Simulation summary

[LDA] Pb2Sn2Se2STe (Amm2, no. 38) (remark: doubtful: it includes the strain energy of another functional's geometry): mixing enthalpy with respect to Amm2 Pb2Sn2S3Te and Amm2 Pb2Sn2Se3Te = 4.777 meV atom⁻¹